Relaxed structures from a DFT study of B substituting for Si at the coincidence interface of Pnma NiSi(010) with Ta-terminated WC-type TaN(0001)

They can include metastable forms and reference structures, such as a clean host or a free molecule. Learned potentials proposed many of the starting structures, and made any amorphous part.

A periodic cell (BN57Ni72Si71Ta76), relaxed in r2SCAN with the first 58 atoms held:
277
Lattice="5.1101 5.5699 0 -15.3303 11.1397 0 -0.7997 1.3897 23.2833" pbc="T T T"
Ni -5.706 10.782 0.133
Si 3.203 4.311 0.188
Ni 1.537 6.147 0.25
Si -11.714 9.911 0.244
Ni -13.407 11.469 0.21
Si -9.02 13.521 0.212
Ni -1.057 0.913 0.331
Si 0.641 2.353 0.281
Si -1.726 4.547 0.31
Si -9.802 7.371 0.289
Si -7.123 8.72 0.261
Ni -8.191 11.133 0.304
Ni -10.764 12.067 0.304
Ni -5.947 6.6 0.428
Ni -0.877 6.773 0.406
Si -4.217 8.342 0.368
Si -1.801 9.191 0.352
Ni -3.2 11.145 0.428
Ni -3.438 6.082 0.469
Si 0.846 8.458 0.471
N -1.903 2.437 19.924
N 2.139 5.364 19.903
N 0.242 7.666 19.917
N -12.416 11.509 19.925
N -9.488 11.824 19.906
N -6.497 12.125 19.926
N -14.309 13.854 19.919
N -11.359 14.149 19.904
N -8.415 14.457 19.9
N -10.294 16.795 19.917
N -3.801 4.75 19.964
N -0.84 5.051 19.951
N -5.695 7.109 19.98
N -2.747 7.384 19.996
N -10.554 9.184 19.959
N -7.588 9.476 19.951
N -4.634 9.766 19.971
N -1.7 10.045 20.001
N -3.565 12.411 19.983
Ta 1.862 7.042 21.324
Ta -7.904 11.197 21.326
Ta -9.766 13.466 21.331
Ta -0.34 1.745 21.382
Ta 0.819 4.392 21.363
Ta -4.139 6.348 21.449
Ta -1.116 6.737 21.421
Ta -5.986 8.781 21.414
Ta -0.087 9.301 21.376
Ta -4.951 11.445 21.409
Ta -12.706 13.131 21.354
Ta -6.839 13.784 21.362
Ta -11.604 15.769 21.408
Ta -8.736 16.132 21.385
Ta -2.147 4.115 21.474
Ta -7.13 6.185 21.466
Ta -8.928 8.512 21.467
Ta -3.072 9.076 21.471
Ta -10.824 10.837 21.452
Si -7.126 12.463 1.81
Si -12.495 12.729 1.816
Ni -10.795 14.235 1.752
Si -9.949 16.385 1.754
Ni -0.769 3.16 1.949
Ni 1.787 3.732 1.896
Si 0.151 5.356 1.941
Si -9.841 10.759 1.924
Ni -8.213 14.834 1.857
Si 2.623 7.228 1.952
Ni -10.759 8.625 1.971
Ni -3.248 3.912 2.138
Si -4.978 5.394 2.111
Si -7.454 6.964 2.128
Ni -5.748 8.611 2.13
Si -2.356 7.164 2.158
Ni -0.653 8.714 2.225
Ni -8.216 9.212 2.203
Si -4.843 10.796 2.19
Ni -3.185 9.311 2.262
Ni -0.737 0.968 3.452
Si 3.499 4.342 3.462
Ni -13.472 11.431 3.492
Ni -10.894 12.114 3.494
Si -9.202 13.613 3.503
Si 0.952 2.475 3.563
Ni 1.811 5.895 3.635
Si -11.777 9.916 3.565
Ni -8.34 11.422 3.632
Si -1.593 4.431 3.7
Si -9.285 7.993 3.738
Ni -3.313 5.9 3.814
Ni -0.728 6.592 3.753
Si 0.96 8.115 3.79
Si -6.686 9.857 3.815
Ni -5.842 12.069 3.773
Ni -5.867 6.55 3.889
Si -4.209 8.071 3.87
Si -1.593 9.945 3.877
Ni -3.306 11.399 3.871
Si -9.956 16.445 5.142
Ni -0.589 3.116 5.246
Ni 1.962 3.771 5.248
Si 2.853 7.19 5.221
Si -10.01 10.844 5.232
Si -12.504 12.716 5.16
Ni -10.83 14.243 5.15
Ni -8.293 14.908 5.205
Si 0.272 5.289 5.335
Ni -10.893 8.653 5.332
Si -7.475 12.718 5.314
Ni -3.154 3.803 5.428
Ni -8.349 9.301 5.381
Si -4.878 5.284 5.521
Si -7.473 7.126 5.529
Si -2.316 7.161 5.459
Ni -0.626 8.672 5.5
Ni -3.217 9.312 5.537
Si -4.932 10.804 5.493
Ni -5.784 8.635 5.578
Ni -0.658 1.022 6.838
Si -11.683 15.541 6.843
Si 0.965 2.551 6.932
Ni 1.941 5.924 6.867
Ni -8.486 11.44 6.943
Ni -13.463 11.495 6.862
Ni -10.966 12.134 6.892
Si -9.299 13.677 6.887
Si -1.449 4.373 7.032
Ni -0.626 6.567 7.04
Si -11.838 9.925 6.973
Ni -3.214 5.849 7.113
Si -9.395 8.029 7.057
Si 1.048 8.084 7.099
Ni -5.954 12.106 7.091
Ni -5.854 6.528 7.215
Si -4.147 8.039 7.244
Si -6.858 9.9 7.174
Si -1.607 9.898 7.226
Ni -3.335 11.385 7.157
Ni 2.08 3.854 8.374
Si -9.885 16.564 8.517
Si 2.976 7.129 8.559
Si -10.049 10.938 8.614
Si -12.514 12.796 8.553
Si -7.649 12.753 8.625
Ni -10.794 14.329 8.564
Ni -8.333 14.943 8.554
Ni -0.43 3.24 8.717
Ni -3.028 3.772 8.674
Si 0.516 5.426 8.705
Si -2.18 7.039 8.733
Ni -8.5 9.213 8.711
Si -4.801 5.253 8.832
Si -7.551 7.121 8.832
Ni -5.853 8.641 8.803
Ni -0.513 8.626 8.805
Ni -11.051 8.697 8.788
Si -4.969 10.889 8.755
Ni -3.216 9.307 8.904
Ni -11.068 12.288 10.323
Ni -3.133 5.64 10.415
Ni 2.316 5.679 10.374
Ni -5.89 6.566 10.425
Si -1.019 4.664 10.53
Si -9.803 7.701 10.489
Si -12.283 10.255 10.456
Ni -6.5 11.973 10.514
Ni -13.666 12.312 10.51
Si -12.926 14.555 10.546
Si -9.556 14.638 10.501
Ni -1.813 2.453 10.634
Si 4.556 6.067 10.564
Ni 0.113 6.712 10.571
Si -4.24 7.961 10.588
Si -7.353 9.711 10.616
Si -1.477 10.021 10.626
Ni -3.239 11.535 10.58
Si -8.803 12.16 10.647
Si 1.129 8.83 10.657
Ni -9.844 9.965 10.691
B 0.279 2.821 10.844
Ni -2.042 7.873 10.776
Ni -5.075 9.979 10.758
Ta 0.711 4.371 12.634
Ta -6.73 13.793 12.644
Ta 1.789 6.996 12.694
Ta -13.832 10.504 12.672
Ta -12.691 13.147 12.729
Ta -11.669 15.785 12.658
Ta -0.375 1.742 12.794
Ta -2.311 4.07 12.765
Ta -7.035 6.112 12.787
Ta -4.104 6.417 12.762
Ta -1.193 6.618 12.765
Ta -8.843 8.505 12.765
Ta -5.972 8.744 12.766
Ta -3.077 9.151 12.755
Ta -0.141 9.313 12.78
Ta -10.829 10.884 12.765
Ta -7.838 11.147 12.785
Ta -4.907 11.475 12.768
Ta -9.754 13.442 12.758
N 2.096 5.339 14.144
N -1.965 2.402 14.198
N 1.016 2.713 14.165
N -3.86 4.752 14.226
N -0.887 5.02 14.202
N -8.643 6.827 14.234
N -5.692 7.102 14.24
N -2.774 7.407 14.207
N 0.183 7.654 14.193
N -10.521 9.174 14.175
N -7.545 9.466 14.232
N -4.65 9.77 14.218
N -1.7 10.044 14.244
N -12.431 11.496 14.178
N -9.45 11.8 14.218
N -6.486 12.131 14.191
N -11.36 14.141 14.182
N -8.369 14.441 14.165
N -10.281 16.763 14.163
Ta -0.337 1.73 15.615
Ta -2.229 4.066 15.635
Ta 0.74 4.365 15.59
Ta -1.153 6.704 15.635
Ta 1.808 6.999 15.603
Ta -8.927 8.489 15.641
Ta -0.076 9.344 15.647
Ta -10.816 10.826 15.624
Ta -7.849 11.131 15.636
Ta -4.896 11.424 15.647
Ta -12.707 13.167 15.605
Ta -9.739 13.467 15.614
Ta -6.775 13.771 15.599
Ta -11.632 15.802 15.587
Ta -8.668 16.1 15.594
Ta -7.056 6.137 15.668
Ta -4.104 6.42 15.653
Ta -5.975 8.778 15.656
Ta -3.03 9.063 15.655
N 2.092 5.344 17.037
N -12.43 11.507 17.049
N -14.312 13.856 17.043
N -11.356 14.152 17.041
N -8.39 14.45 17.043
N -10.279 16.78 17.041
N -1.942 2.418 17.059
N -3.829 4.757 17.092
N -0.868 5.05 17.07
N -5.705 7.11 17.107
N -2.756 7.399 17.099
N 0.204 7.689 17.072
N -10.544 9.173 17.066
N -7.583 9.465 17.086
N -4.626 9.755 17.098
N -1.678 10.039 17.108
N -9.469 11.807 17.06
N -6.505 12.113 17.067
N -3.549 12.4 17.099
Ta -0.328 1.741 18.494
Ta -2.208 4.08 18.531
Ta 0.752 4.375 18.494
Ta -1.138 6.713 18.528
Ta 1.829 7.012 18.487
Ta -8.935 8.494 18.54
Ta -5.978 8.777 18.542
Ta -0.061 9.35 18.53
Ta -10.823 10.831 18.516
Ta -7.86 11.129 18.502
Ta -4.901 11.423 18.534
Ta -12.704 13.174 18.487
Ta -9.749 13.473 18.481
Ta -6.784 13.773 18.503
Ta -11.627 15.812 18.488
Ta -8.669 16.108 18.493
Ta -7.055 6.136 18.56
Ta -4.096 6.421 18.553
Ta -3.02 9.062 18.56

A periodic cell (BN57Ni72Si71Ta76), relaxed in r2SCAN with the first 58 atoms held:
277
Lattice="5.1101 5.5699 0 -15.3303 11.1397 0 -0.7997 1.3897 23.2833" pbc="T T T"
Ni -5.706 10.782 0.133
Si 3.203 4.311 0.188
Ni 1.537 6.147 0.25
Si -11.714 9.911 0.244
Ni -13.407 11.469 0.21
Si -9.02 13.521 0.212
Ni -1.057 0.913 0.331
Si 0.641 2.353 0.281
Si -1.726 4.547 0.31
Si -9.802 7.371 0.289
Si -7.123 8.72 0.261
Ni -8.191 11.133 0.304
Ni -10.764 12.067 0.304
Ni -5.947 6.6 0.428
Ni -0.877 6.773 0.406
Si -4.217 8.342 0.368
Si -1.801 9.191 0.352
Ni -3.2 11.145 0.428
Ni -3.438 6.082 0.469
Si 0.846 8.458 0.471
N -1.903 2.437 19.924
N 2.139 5.364 19.903
N 0.242 7.666 19.917
N -12.416 11.509 19.925
N -9.488 11.824 19.906
N -6.497 12.125 19.926
N -14.309 13.854 19.919
N -11.359 14.149 19.904
N -8.415 14.457 19.9
N -10.294 16.795 19.917
N -3.801 4.75 19.964
N -0.84 5.051 19.951
N -5.695 7.109 19.98
N -2.747 7.384 19.996
N -10.554 9.184 19.959
N -7.588 9.476 19.951
N -4.634 9.766 19.971
N -1.7 10.045 20.001
N -3.565 12.411 19.983
Ta 1.862 7.042 21.324
Ta -7.904 11.197 21.326
Ta -9.766 13.466 21.331
Ta -0.34 1.745 21.382
Ta 0.819 4.392 21.363
Ta -4.139 6.348 21.449
Ta -1.116 6.737 21.421
Ta -5.986 8.781 21.414
Ta -0.087 9.301 21.376
Ta -4.951 11.445 21.409
Ta -12.706 13.131 21.354
Ta -6.839 13.784 21.362
Ta -11.604 15.769 21.408
Ta -8.736 16.132 21.385
Ta -2.147 4.115 21.474
Ta -7.13 6.185 21.466
Ta -8.928 8.512 21.467
Ta -3.072 9.076 21.471
Ta -10.824 10.837 21.452
Si -7.13 12.465 1.81
Si -12.497 12.714 1.833
Ni -10.8 14.231 1.755
Si -9.951 16.384 1.766
Ni 1.789 3.723 1.905
Si 0.151 5.348 1.939
Si -9.848 10.76 1.927
Ni -8.218 14.829 1.863
Ni -0.769 3.153 1.95
Si 2.626 7.22 1.954
Ni -10.765 8.626 1.975
Ni -3.242 3.899 2.147
Si -4.973 5.384 2.106
Si -7.453 6.961 2.126
Ni -5.748 8.606 2.129
Si -2.349 7.156 2.161
Ni -0.647 8.703 2.226
Ni -8.222 9.208 2.195
Si -4.839 10.789 2.185
Ni -3.182 9.304 2.259
Ni -0.748 0.953 3.473
Si 3.508 4.327 3.473
Ni -13.485 11.418 3.519
Ni -10.899 12.112 3.514
Si -9.218 13.618 3.517
Si 0.933 2.459 3.561
Ni 1.814 5.884 3.63
Si -11.784 9.911 3.574
Ni -8.341 11.42 3.625
Si -1.581 4.414 3.714
Si -9.279 7.985 3.734
Ni -3.304 5.888 3.813
Ni -0.721 6.579 3.758
Si 0.97 8.089 3.792
Si -6.688 9.856 3.804
Ni -5.839 12.065 3.763
Ni -5.863 6.541 3.88
Si -4.202 8.06 3.862
Si -1.59 9.934 3.873
Ni -3.303 11.389 3.865
Ni 1.947 3.76 5.218
Si -10.004 10.826 5.231
Si -12.526 12.712 5.173
Ni -10.851 14.236 5.197
Ni -8.302 14.897 5.222
Si -9.984 16.424 5.173
Ni -0.587 3.101 5.277
Si 2.858 7.15 5.268
Ni -10.888 8.637 5.324
Si -7.464 12.701 5.304
Ni -3.157 3.782 5.423
Si 0.294 5.298 5.354
Ni -8.341 9.291 5.381
Si -4.879 5.269 5.51
Si -7.468 7.113 5.519
Si -2.307 7.156 5.456
Ni -0.617 8.663 5.498
Ni -3.214 9.304 5.532
Si -4.929 10.796 5.484
Ni -5.781 8.625 5.558
Ni -13.486 11.488 6.848
Ni -0.645 0.987 6.885
Ni -8.469 11.428 6.944
Ni -10.966 12.106 6.877
Si -9.259 13.642 6.883
Si -11.809 15.474 6.905
Si 1.011 2.571 6.988
Si -1.472 4.415 6.977
Ni 1.937 5.903 6.961
Si -9.378 8.008 7.043
Si -11.828 9.925 6.957
Ni -3.231 5.853 7.101
Ni -0.622 6.578 7.059
Si 1.065 8.085 7.123
Ni -5.943 12.094 7.088
Ni -5.855 6.518 7.197
Si -4.162 8.04 7.234
Si -6.832 9.891 7.161
Si -1.608 9.877 7.226
Ni -3.327 11.372 7.152
Ni -10.815 14.17 8.447
Ni -8.276 14.953 8.514
Si -9.967 16.366 8.507
Ni -0.479 3.287 8.629
Si 3.032 7.14 8.602
Si -10.042 10.886 8.598
Si -12.524 12.689 8.584
Si -7.649 12.755 8.626
Ni -2.999 3.801 8.693
Ni 2.055 3.785 8.7
Si -2.214 7.048 8.731
Ni -8.464 9.205 8.677
Si -4.828 5.234 8.808
Si 0.511 5.445 8.764
Si -7.536 7.102 8.832
Ni -11.017 8.647 8.78
Ni -5.853 8.632 8.814
Ni -0.505 8.61 8.816
Si -4.965 10.892 8.758
Ni -3.233 9.296 8.9
Ni -13.58 11.581 10.231
Si 0.859 2.558 10.399
Ni -3.264 5.651 10.444
Ni 2.31 5.813 10.433
Ni -5.884 6.531 10.44
Ni -11.029 12.1 10.368
Si -1.178 4.786 10.494
Si -9.788 7.677 10.511
Si -12.162 9.888 10.523
Ni -6.499 11.972 10.519
Ni 0.074 6.742 10.6
Si -4.267 7.964 10.593
Si 1.235 8.737 10.65
Si -7.34 9.718 10.606
Si -1.507 9.997 10.609
Ni -3.229 11.52 10.578
Si -11.146 14.359 10.622
Si -10.733 17.046 10.612
Ni -1.621 2.5 10.666
Ni -9.747 9.939 10.69
Si -8.784 12.218 10.651
Ni -2.076 7.856 10.784
Ni -5.072 9.984 10.763
B 2.257 3.891 10.949
Ta 0.701 4.391 12.638
Ta -12.726 13.191 12.603
Ta 1.794 7.016 12.709
Ta -13.786 10.507 12.669
Ta -9.773 13.467 12.734
Ta -6.749 13.792 12.666
Ta -11.658 15.804 12.715
Ta -0.353 1.728 12.786
Ta -2.296 4.084 12.77
Ta -7.036 6.109 12.787
Ta -4.112 6.431 12.779
Ta -1.207 6.641 12.791
Ta -8.833 8.503 12.776
Ta -5.972 8.747 12.772
Ta -3.081 9.158 12.758
Ta -0.119 9.322 12.751
Ta -10.794 10.877 12.762
Ta -7.835 11.141 12.783
Ta -4.91 11.479 12.773
N -12.444 11.504 14.131
N -1.95 2.407 14.197
N 1.013 2.726 14.158
N -3.862 4.762 14.23
N -0.901 5.041 14.218
N 2.067 5.349 14.155
N -8.644 6.828 14.239
N -5.694 7.106 14.247
N -2.774 7.417 14.22
N 0.184 7.668 14.196
N -10.517 9.179 14.178
N -7.544 9.468 14.24
N -4.65 9.771 14.223
N -1.695 10.045 14.239
N -9.452 11.812 14.209
N -6.487 12.12 14.204
N -11.372 14.143 14.154
N -8.361 14.44 14.162
N -10.275 16.776 14.184
Ta -0.334 1.734 15.614
Ta -2.229 4.073 15.638
Ta 0.736 4.372 15.589
Ta -1.155 6.714 15.645
Ta 1.809 7.006 15.608
Ta -8.928 8.491 15.646
Ta -0.076 9.35 15.644
Ta -10.817 10.834 15.617
Ta -7.85 11.134 15.637
Ta -12.708 13.169 15.572
Ta -9.739 13.472 15.602
Ta -6.775 13.773 15.601
Ta -11.632 15.806 15.597
Ta -8.667 16.104 15.586
Ta -7.057 6.139 15.67
Ta -4.106 6.425 15.661
Ta -5.976 8.781 15.661
Ta -3.03 9.068 15.658
Ta -4.897 11.425 15.651
N 2.091 5.347 17.038
N -12.431 11.515 17.037
N -14.31 13.859 17.038
N -11.359 14.149 17.03
N -8.392 14.453 17.04
N -10.277 16.783 17.043
N -1.94 2.421 17.06
N -3.83 4.76 17.093
N -0.868 5.053 17.073
N -5.706 7.112 17.11
N -2.756 7.404 17.104
N 0.204 7.695 17.075
N -10.546 9.178 17.065
N -7.584 9.467 17.088
N -4.627 9.757 17.101
N -1.677 10.042 17.109
N -9.471 11.811 17.055
N -6.505 12.115 17.069
N -3.55 12.402 17.102
Ta -0.327 1.742 18.493
Ta -2.208 4.081 18.532
Ta 0.752 4.376 18.494
Ta -1.138 6.715 18.531
Ta 1.829 7.014 18.488
Ta -8.936 8.496 18.541
Ta -5.978 8.778 18.544
Ta -0.062 9.352 18.531
Ta -10.824 10.833 18.513
Ta -7.862 11.132 18.502
Ta -4.902 11.424 18.535
Ta -12.705 13.175 18.479
Ta -9.749 13.475 18.477
Ta -6.785 13.775 18.503
Ta -11.627 15.812 18.488
Ta -8.669 16.11 18.49
Ta -7.056 6.138 18.562
Ta -4.096 6.422 18.555
Ta -3.021 9.064 18.561

A slab (BN57Ni72Si71Ta76), relaxed in r2SCAN with the first 58 atoms held:
277
Lattice="5.1101 5.5699 0 -15.3303 11.1397 0 0 0 34.4" pbc="T T F"
N -0.074 0.085 13.691
N -1.903 2.437 13.698
N 1.021 2.714 13.693
N -3.801 4.75 13.738
N -0.84 5.051 13.725
N 2.139 5.364 13.677
N 0.242 7.666 13.691
N -10.554 9.184 13.733
N -7.588 9.476 13.725
N -4.634 9.766 13.745
N -12.416 11.509 13.699
N -9.488 11.824 13.68
N -6.497 12.125 13.7
N -11.359 14.149 13.678
N -8.415 14.457 13.674
N -8.675 6.841 13.757
N -5.695 7.109 13.754
N -2.747 7.384 13.77
N -1.7 10.045 13.775
Ta 0.819 4.392 15.137
Ta 1.862 7.042 15.098
Ta -7.904 11.197 15.1
Ta -12.706 13.131 15.128
Ta -9.766 13.466 15.105
Ta -6.839 13.784 15.136
Ta -0.34 1.745 15.156
Ta -2.147 4.115 15.248
Ta 3.726 4.629 15.182
Ta -7.13 6.185 15.24
Ta -4.139 6.348 15.224
Ta -1.116 6.737 15.195
Ta -8.928 8.512 15.241
Ta -5.986 8.781 15.188
Ta -3.072 9.076 15.245
Ta -0.087 9.301 15.15
Ta -13.846 10.562 15.159
Ta -10.824 10.837 15.226
Ta -4.951 11.445 15.183
Si 2.403 5.701 17.246
Ni -6.505 12.171 17.19
Ni 1.123 1.718 17.268
Si -0.159 3.743 17.339
Ni 0.737 7.537 17.307
Si -10.601 8.76 17.346
Si -7.922 10.109 17.319
Si -12.514 11.301 17.301
Si -9.82 14.911 17.269
Ni -1.857 2.303 17.388
Si -2.525 5.937 17.367
Si -5.017 9.732 17.426
Si -2.6 10.581 17.409
Ni -8.991 12.522 17.361
Ni -11.563 13.456 17.361
Si -5.064 4.278 17.529
Ni -9.11 6.964 17.486
Ni -4.237 7.472 17.526
Ni -6.747 7.99 17.485
Ni -1.676 8.162 17.463
B -8.308 14.423 5.12
Ta -9.753 13.438 6.449
Ta -0.33 1.766 6.51
Ta -5.154 3.799 6.536
Ta -2.2 4.102 6.523
Ta 0.769 4.393 6.509
Ta 3.737 4.673 6.505
Ta -7.024 6.132 6.545
Ta -4.079 6.433 6.542
Ta -1.12 6.735 6.528
Ta 1.842 7.026 6.514
Ta -8.896 8.482 6.536
Ta -5.968 8.777 6.54
Ta -3.002 9.066 6.543
Ta -13.772 10.556 6.455
Ta -10.844 10.785 6.512
Ta -7.867 11.137 6.524
Ta -4.864 11.391 6.537
Ta -12.699 13.192 6.511
Ta -6.732 13.722 6.481
N -0.073 0.097 7.976
N -1.934 2.44 7.984
N 1.022 2.731 7.976
N -3.817 4.777 8.006
N -0.86 5.075 7.991
N 2.102 5.367 7.973
N -8.642 6.815 8.007
N -5.696 7.115 8.014
N -2.742 7.412 8.012
N 0.217 7.71 7.997
N -10.517 9.164 7.996
N -7.574 9.457 7.994
N -4.616 9.75 8.011
N -1.663 10.047 8.014
N -12.408 11.518 7.976
N -9.458 11.779 7.971
N -6.49 12.072 7.998
N -11.368 14.165 7.976
N -8.393 14.439 7.968
Ta -0.331 1.75 9.385
Ta -5.172 3.798 9.416
Ta -2.214 4.095 9.404
Ta 0.746 4.388 9.387
Ta 3.704 4.679 9.379
Ta -7.052 6.138 9.429
Ta -4.096 6.435 9.425
Ta -1.138 6.731 9.409
Ta 1.822 7.027 9.389
Ta -8.933 8.481 9.413
Ta -5.975 8.776 9.421
Ta -3.019 9.07 9.428
Ta -13.776 10.536 9.366
Ta -10.816 10.826 9.387
Ta -7.857 11.119 9.395
Ta -4.898 11.414 9.416
Ta -12.702 13.177 9.381
Ta -9.741 13.466 9.362
Ta -6.781 13.758 9.382
N -0.053 0.084 10.825
N -1.933 2.436 10.838
N 1.021 2.725 10.828
N 2.1 5.361 10.826
N -10.545 9.17 10.844
N -12.429 11.511 10.827
N -9.473 11.806 10.828
N -6.507 12.104 10.843
N -11.35 14.154 10.82
N -8.395 14.449 10.815
N -3.82 4.772 10.868
N -0.863 5.068 10.852
N -8.659 6.825 10.874
N -5.704 7.114 10.879
N -2.747 7.409 10.877
N 0.212 7.705 10.851
N -7.585 9.46 10.857
N -4.625 9.753 10.874
N -1.673 10.047 10.882
Ta -9.748 13.473 12.248
Ta -0.325 1.747 12.27
Ta -5.168 3.788 12.304
Ta -2.205 4.088 12.305
Ta 0.755 4.382 12.274
Ta 3.707 4.676 12.267
Ta -7.055 6.138 12.331
Ta -4.093 6.426 12.326
Ta -1.135 6.72 12.304
Ta 1.833 7.021 12.265
Ta -8.935 8.492 12.311
Ta -5.978 8.777 12.313
Ta -3.019 9.066 12.333
Ta -13.778 10.539 12.265
Ta -10.823 10.83 12.287
Ta -7.862 11.127 12.271
Ta -4.901 11.421 12.306
Ta -12.702 13.176 12.261
Ta -6.785 13.771 12.275
Si -0.544 1.055 18.805
Ni 3.729 4.475 18.803
Si 2.022 2.975 18.876
Ni -14.127 10.654 18.909
Si -7.941 13.863 18.87
Si -3.298 3.03 19.012
Ni -1.585 4.534 19.005
Ni 0.97 5.112 18.956
Si -0.665 6.733 18.993
Ni -11.557 10.011 19.028
Si -10.636 12.145 18.976
Ni -4.056 5.281 19.212
Si -5.772 6.773 19.163
Si -8.236 8.348 19.19
Si -3.159 8.532 19.222
Ni -6.537 10.001 19.184
Si -5.62 12.189 19.241
Ni -1.455 10.083 19.287
Ni -9.004 10.608 19.263
Ni -3.976 10.688 19.326
Ni 1.034 1.658 20.545
Ni -1.572 2.329 20.519
Si 2.686 5.703 20.512
Ni -11.701 13.505 20.532
Si -10.008 15.002 20.549
Si 0.109 3.832 20.6
Si -12.58 11.31 20.611
Ni 0.988 7.25 20.68
Ni -9.133 12.817 20.687
Si -4.962 3.886 20.848
Si -2.408 5.78 20.776
Ni -1.543 7.944 20.823
Si -10.071 9.374 20.775
Si -7.458 11.269 20.847
Ni -6.633 13.469 20.818
Si -7.49 5.745 20.94
Ni -9.195 7.213 20.935
Ni -4.112 7.263 20.895
Ni -6.652 7.918 20.948
Si -4.992 9.439 20.921
Si -0.582 1.074 22.194
Si 2.001 2.935 22.196
Ni 3.679 4.459 22.194
Si -3.103 2.927 22.324
Ni -1.43 4.444 22.328
Ni 1.118 5.119 22.256
Ni -14.216 10.728 22.255
Si -10.809 12.246 22.269
Si -8.267 14.133 22.344
Si -0.555 6.639 22.406
Ni -11.682 10.054 22.369
Ni -9.13 10.708 22.384
Ni -3.986 5.13 22.495
Si -3.119 8.519 22.539
Si -5.709 12.2 22.533
Si -5.68 6.639 22.593
Si -8.24 8.524 22.566
Ni -6.556 10.023 22.597
Ni -1.43 10.025 22.574
Ni -4.004 10.689 22.595
Ni 1.019 1.694 23.88
Ni -1.478 2.309 23.906
Si 0.186 3.852 23.947
Si 2.731 5.659 23.921
Ni -11.779 13.528 23.895
Ni 1.086 7.205 23.991
Si -12.637 11.341 23.999
Ni -9.249 12.867 23.954
Si -10.095 15.085 23.971
Si -2.348 5.725 24.074
Ni -1.464 7.91 24.137
Si -10.145 9.464 24.059
Si -7.605 11.343 24.145
Ni -6.707 13.533 24.104
Si -4.877 3.841 24.189
Ni -9.227 7.236 24.181
Ni -4.039 7.219 24.203
Si -7.513 5.693 24.301
Ni -6.641 7.885 24.279
Si -4.97 9.415 24.279
Si -0.602 0.985 25.554
Si -2.899 2.824 25.619
Ni 3.636 4.418 25.563
Ni -1.327 4.471 25.61
Ni 1.167 5.065 25.597
Ni -14.175 10.76 25.619
Si -10.801 12.435 25.628
Si -8.353 14.197 25.643
Si 1.956 2.85 25.668
Ni -11.725 10.145 25.736
Ni -9.229 10.758 25.673
Si -0.406 6.623 25.766
Si -8.382 8.643 25.774
Si -3.036 8.558 25.792
Ni -6.66 10.073 25.796
Si -5.803 12.23 25.772
Ni -3.873 5.037 25.887
Si -5.596 6.545 25.9
Ni -1.297 9.982 25.935
Ni -4.072 10.732 25.91
Ni 0.798 1.608 27.213
Ni 1.453 7.035 27.233
Ni -6.76 7.949 27.158
Ni -3.975 7.246 27.3
Ni -9.346 7.354 27.294
Ni -1.382 7.818 27.345
Ni -6.908 13.514 27.274
Ni -11.751 13.698 27.318
Si 0.085 3.758 27.382
Si -2.222 5.791 27.429
Si -12.674 11.537 27.353
Si -4.694 3.521 27.471
Si -7.562 5.959 27.496
Si -10.233 9.387 27.457
Si 2.428 4.766 27.574
Si -5.091 9.261 27.584
Si -8.08 11.484 27.605
Ni -2.391 3.606 27.709
Ni -10.406 11.568 27.707
Si -9.416 13.624 27.71
Si -1.434 1.512 27.833
Ni -2.958 9.491 27.892
Ni -5.925 11.26 27.853
